r2SCAN gives Y₆WO₁₂ [R-3, #148] a r2SCAN phonon thermal conductivity κph in the direction of best heat conduction at 300 K of 5.41 W m-1 K-1.
r2SCAN gives BaLa₂PtO₅ [P4/mbm, #127] a r2SCAN phonon thermal conductivity κph in the direction of best heat conduction at 300 K of 2.76 W m-1 K-1.
r2SCAN predicts that Sr-gehlenite (Sr₂Al₂SiO₇) [Cmm2, #35] (temperature: 300) has a r2SCAN phonon thermal conductivity κph in the direction of best heat conduction at 300 K of 4.14 W m-1 K-1, an average lattice thermal conductivity κL at 300 K without isotope scattering (Boltzmann transport equation, r2SCAN) of 3.93 W m-1 K-1, a τ_4ph⁻¹/τ_tot⁻¹ for heat-carrying modes (r2SCAN-BTE, T = 300 K) of 11.2 %, a phonon MFP at 50% of cumulative κL at 300 K from the Boltzmann transport equation with r2SCAN of 41.2 nm, a lattice thermal conductivity along the a axis at 300 K from the Boltzmann transport equation with r2SCAN of 4.14 W m-1 K-1 and a lattice contribution to the thermal conductivity along b at 300 K (Boltzmann transport, r2SCAN meta-GGA) of 4.13 W m-1 K-1.
r2SCAN predicts that BaLaGaO₄ [P2₁2₁2₁, #19] has a r2SCAN phonon thermal conductivity κph in the direction of best heat conduction at 300 K of 2.07 W m-1 K-1.